First-principles data

With PET-OMat-S (machine-learned potential), we obtain for Mg4SSe3 (Pm-3m) (-1% axial strain in the [001] direction) a strain energy per atom of 0.664 meV per atom and a uniaxial normal stress (compression negative) of -1.080 GPa.